DFT results

Within RPBE on rescaled r²SCAN geometries, an isolated [0001] wire in vacuum, 2.05 nm in diameter, of MoP [P-6m2, no. 187] (longitudinal transport at 300 K, one 73-atom Mo<sub>37</sub>P<sub>36</sub> unit per period) (remark: not checked against measurements; functionals differ widely on its moments; its moments gain little, and may vanish with more k-points) is found to have a conductance in the ballistic limit of 17.7 G₀, an area-specific ballistic conductance G<sub>bal</sub>/A of 0.410 ×10¹⁵ S/m², a ballistic conductance per unit area relative to bulk of 0.556 and a σ/σ<sub>bulk</sub> in the constant relaxation time approximation with τ = τ<sub>bulk</sub> of 0.261.